DFT results

## MgZnO2 in R-3m
rigid-ion Morse (force field) results
ΔE (vs. Cm phase): -95.54 meV per atom